First-principles data

Calculations on anatase TiO2 with 1 Mg for Ti and 2 Ta for Ti in 16 formula units (lowest arrangement found, stress-free) with DFT (LDA) (remark: the same calculation in r2SCAN+rVV10 missed its lab check; the rutile cell can't hold a distortion that may lower it; these methods wrongly put other TiO2 phases below rutile) yield an energy relative to the rutile phase of -19.4 meV per formula unit. Calculations on CH2NH adsorbed on Si-terminated hexagonal MoSi2(10-11) with RPBE//rev-vdW-DF2 (remark: the same calculation in rev-vdW-DF2 missed its lab check on binding energies) yield a harmonic free energy of adsorption at 10 Pa (200 °C) of 0.07 eV, a harmonic free energy of adsorption at 10 Pa (300 °C) of 0.35 eV and a harmonic free energy of adsorption at 10 Pa (400 °C) of 0.63 eV. Calculations on a neutral N atom interacting with a neutral Bi atom in vacuum (lowest state found, a positive value means Bi is the positive end of the dipole) with scalar-relativistic r²SCAN yield a dipole moment (1.1 Å apart) of -1.28 D, a dipole moment (1.2 Å apart) of 0.20 D, a dipole moment (1.3 Å apart) of 1.31 D, a dipole moment (1.4 Å apart) of 2.12 D, a dipole moment (1.5 Å apart) of 2.72 D and a dipole moment (1.6 Å apart) of 3.16 D. With optB88-vdW//rev-vdW-DF2, we obtain for the reaction CH3N(C)CH3* + O* → CH3N(C)CH2* + OH* on the W(110) surface (remark: not checked against measurements) a reaction energy (each species adsorbed separately) of 0.95 eV.